In3GaAlSb5 (space group R3m, No. 160) was studied in r2SCAN (remark: without LO-TO splitting), where its top zone-centre optical mode equals 314 cm⁻¹. rhombohedral Mg<sub>4</sub>KSb<sub>3</sub> (space group R-3m, no. 166) (+3% isotropic strain within the (0001) plane) was studied in PBEsol, where its lowest zone-center optical phonon frequency (negative if imaginary) equals 48.10 cm⁻¹. hexagonal Hf<sub>4</sub>AsSnN<sub>2</sub> (space group P-6m2, no. 187) was studied in r2SCAN, where its calculated band-gap energy equals 0.00 eV. L12 Cu<sub>3</sub>Pt was studied in HSE06, where its atomic volume equals 12.8 A^3/atom. Within PBEsol, tetragonal ordered AlAs<sub>0.5</sub>Sb<sub>0.5</sub> (space group P-4m2, no. 115) is found to have a m<sub>e</sub>* of 0.13 mₑ. A15 SnV<sub>3</sub> (ε<sub>biax</sub> = +1% in the (001) plane, all other strains zero) was studied in r2SCAN, where its average distance from each atom to its closest neighbor equals 2.544 Å, its minimum first-shell coordination distance d<sub>min</sub> of Sn equals 2.770 Å and its longest center-to-vertex distance in the Sn coordination polyhedron equals 2.781 Å. Within HSE06, orthorhombic Sn<sub>2</sub>Cs<sub>2</sub>Cl<sub>5</sub>I (space group Amm2, no. 38) (+2% isotropic strain within the (001) plane) is found to have a lowest zone-center optical phonon frequency (negative if imaginary) of -117.8 cm⁻¹. Y2BiO2 (space group I4/mmm) was studied in HSE06, where its atomic volume equals 20.1 A^3/atom. orthorhombic N<sub>2</sub>O (space group Pnma, no. 62) was studied in HSE06+D3(BJ) (remark: without LO-TO splitting), where its top zone-centre optical mode equals 2403 cm⁻¹. trigonal W<sub>2</sub>ReV<sub>3</sub>P<sub>6</sub> (space group P-31m, no. 162) was studied in HSE06, where its formation enthalpy equals -0.70 eV/atom. Within PBEsol, Pb2SeTe (space group Pmm2) is found to have a lowest zone-center optical phonon frequency (negative if imaginary) of -25.97 cm⁻¹. monoclinic Al<sub>3</sub>ZnSr<sub>2</sub> (space group Cm, no. 8) was studied in PET-OMat-S (machine-learned potential), where its Voigt–Reuss–Hill shear modulus equals 26.57 GPa, its Hill-averaged Young's modulus equals 65.08 GPa, its Voigt-Reuss-Hill Poisson ratio ν<sub>VRH</sub> equals 0.225, its longitudinal sound velocity v<sub>l</sub> (polycrystalline) equals 4.570 km/s, its transverse sound velocity v<sub>t</sub> of the polycrystalline aggregate equals 2.723 km/s and its Debye temperature from elastic constants equals 307.6 K.